Compound	Symmetry	experiment	Method	Remark	Energy of formation [eV per atom]
AuAgIn3Sn	No. 25	-	GAM	-	0.07
Ga3Al2P3As2	No. 160	-	PET-OMAD-S (machine-learned potential)	-	-0.42
CaBiO2Cl	Cmcm	-	DFT (LDA)	-	-2.33
Bi3SbGe2O10	No. 1	-	r2SCAN+D3(BJ)	doubtful: it includes the strain energy of another functional's geometry	-1.56
BeSiBiSb	No. 9	-	SCAN+rVV10	-	0.21
Li3GdAs2	No. 164	-	DFT-r2SCAN	-	-1.15
BaSr2SnN	P4/mmm	-	LAK	-	-0.63
Y2Sc2InN5	Immm	-	DFT-PBEsol	-	-1.47
Mo2Si2C	P63/mmc	-	BEEF-vdW	-	-0.05
Nb2MoZn	No. 123	-	AM05	-	-0.06
Sc2Nb2SnGe	No. 74	-	PET-OMAD-S (machine-learned potential)	-	-0.57
BaSrCa2Li	No. 123	-	DFT-PBEsol	-	0.14
BaCaAu2Zn2	No. 164	-	PET-MAD-S 1.6 (machine-learned potential)	-	-0.62
LaSr4	No. 166	-	r2SCAN+SOC	-	0.11
In3Ga3S3Te2Se	No. 157	-	HSE06+D3(BJ)	-	-0.51
W2C	P-31m	W2C (phase not stated): formation enthalpy = -6.3 kcal/mol (298 K, combustion calorimetry)	DFT-HSE06	doubtful: it includes the strain energy of another functional's geometry	-0.01